crystal; symmetry; functional; result
WFe2Zn; Fm-3m; r2SCAN; "maximum local magnetic moment 2.41 μ_B; saturation magnetization 0.00 T; abs(P(EF)) 0.00 %; energy of the lowest non-ferromagnetic order relative to the ferromagnetic state -315 meV per magnetic atom"
Cr4Tc2NiAl2B6; Cmmm; r2SCAN; "maximum local magnetic moment 1.24 μ_B; saturation magnetization 0.00 T; abs(P(EF)) 0.00 %; energy of the lowest non-ferromagnetic order relative to the ferromagnetic state -27 meV per magnetic atom"
VPd2; C2/c; r2SCAN; "maximum local magnetic moment 1.68 μ_B; saturation magnetization 0.00 T; abs(P(EF)) 0.00 %; energy of the lowest non-ferromagnetic order relative to the ferromagnetic state -101 meV per magnetic atom"
Ca3Cu8O11; Ama2; r2SCAN+U+rVV10; "maximum local magnetic moment 0.60 μ_B; saturation magnetization 0.00 T; energy of the lowest non-ferromagnetic order relative to the ferromagnetic state -50 meV per magnetic atom"